Calculated properties

[hybrid DFT (HSE06)] Sr2LuTaO6 (space group P21/c): calculated band gap = 5.49 eV